{"formula": "SeTeZn2", "sg": "No. 160", "case": "neutral Zn vacancy (next to 1 Se and 3 Te), 28-atom cell, from the pure elements", "xc": "DFT-PBE", "defect formation energy [eV]": 2.06}
{"formula": "(0001) hcp elemental silver surface", "sg": "No. 194", "case": "11.8 Å film", "xc": "DFT-r2SCAN", "surface energy [J/m²]": 0.91, "observed": "Ag (Fm-3m): mean surface energy = 1.14 J/m²"}
{"formula": "Ga3InS2Se2", "sg": "No. 156", "xc": "PBE+D3(BJ)", "lattice constant a [Å]": 3.750, "lattice constant c [Å]": 15.91}
{"formula": "(11-20) CuPt-ordered AlAs2Ga surface", "case": "10.2 Å film", "xc": "PBE+D3(BJ)", "ionization potential [eV]": 5.13}
{"formula": "PdPt3Si4Ti4", "sg": "No. 215", "xc": "DFT-PBEsol", "computed band gap [eV]": 0.88}
{"formula": "Zr4Ti2NbMoSi8", "sg": "Cm", "xc": "DFT-r2SCAN", "computed band gap [eV]": 0.00}
{"formula": "(11-20) Mg2STe surface", "sg": "No. 156", "case": "4.3 Å film", "xc": "PET-MAD-S 1.6 (machine-learned potential)", "surface energy [J/m²]": 0.31}
{"formula": "Al2GaNP2", "sg": "No. 156", "case": "Cd dopant on a Ga site, 1 in 4", "xc": "DFT-PBEsol", "lattice constant a [Å]": 3.643, "lattice constant c [Å]": 9.106, "mean distance from the doped site to its 4 nearest neighbours [Å]": 2.410, "change in volume per atom [%]": 1.457}
{"formula": "AlCoMnSi", "sg": "No. 216", "xc": "DFT-r2SCAN", "remark": "doubtful", "density of states within about 0.4 eV of the Fermi level [states/eV per atom]": 0.595}
{"formula": "BiSbSe3", "sg": "No. 160", "xc": "PET-OMat-S+D3(BJ) (machine-learned potential)", "remark": "without LO-TO splitting", "top optical phonon [cm⁻¹]": 196}
{"formula": "(11-20) AsGaInN surface", "sg": "No. 160", "case": "5.6 Å film", "xc": "PET-OMat-S (machine-learned potential)", "remark": "doubtful: the cell's symmetry or starting geometry may have kept it from a lower structure", "surface energy [J/m²]": 0.18}
{"formula": "sinoite (disilicon dinitride oxide)", "case": "P dopant on an O site, 1 in 6", "xc": "DFT-PBE", "net spin moment of the cell [μB]": 1, "largest spin moment on one atom [μB]": 0.878}